DFT results

monolayer antimonene on Au(111) | r2SCAN+rVV10 | unrelaxed interfacial cleavage energy 1.01 J/m2 | interfacial spacing 2.55 Å | contact work function 5.19 eV | vacuum level change (sheet-covered minus bare surface) -0.894 eV
As₂S₃(010) with a ZrTe(112̄0) overlayer | r2SCAN+rVV10 (remark: this method failed a lab check: work of separation) | ideal work of separation (W_sep) 1.33 J/m2
In0.25Ga0.75As/AlAs0.625Sb0.375 on InP(110) | HSE06 + spin-orbit coupling | conduction band offset ΔEc (positive if lower in the first layer) 0.870 eV | valence band offset ΔEv (positive if lower in the second layer) 0.166 eV | computed Eg(first layer) 0.532 eV | computed Eg(second layer) 1.57 eV
Si(111) with an InI(010) overlayer, fit 3 | r2SCAN+rVV10 | shortest distance across the interface 2.66 Å
Be₃Ta on an a-HfO₂ substrate | r2SCAN (remark: a learned potential made the glass; this method failed a lab check: effective work function on HfO₂) | eWF 3.61 eV
HfNI/PbBi₂Te₄ van der Waals heterostructure | r2SCAN+rVV10 with HSE06 band edges | conduction band offset ΔEc (positive if lower in the bottom layer) 1.08 eV
Al(110)/WSi₂N₄ monolayer junction | r2SCAN+rVV10 with HSE06 band edges (remark: this method failed a lab check: a barrier's change between two contacts, against spectra) | n-type SBH 0.833 eV | p-type SBH 1.86 eV
PtTl₂ intermetallic (I4/mcm), compare: mixture | LDA | band gap calculated within the local density approximation 0.00 eV; vs lab value: band gap 0 eV (C16, a metal, no gap)
Fd-3m Ge(100) on P42/mnm GeO2(100) | r2SCAN+rVV10 with HSE06 band edges | valence band offset ΔEv (positive if lower in the substrate) 3.32 eV | conduction band offset ΔEc (positive if lower in the substrate) 0.244 eV; vs lab value: the interface of Ge with GeO2: valence band offset 3.8 eV (Ge's edge is the higher), conduction band offset 0.6 eV (GeO2's edge is the higher)
I4/mcm Mo5Si3(110) on P3221 SiO2(01-11) | r2SCAN+rVV10 with HSE06 band edges (remark: this method failed a lab check: a barrier's change between two metals on one substrate) | n-type SBH 3.73 eV | p-type SBH 4.14 eV
CaB₂N₂H₁₀ bilayer | r2SCAN+rVV10 (remark: this method failed a lab check: normal stiffness) | perpendicular interlayer spring constant per unit area (k⊥) 74.0 GPa/nm
NiAgBi₂ intermetallic (P3̄m1) | r2SCAN | formation energy from the elements 0.05 eV/atom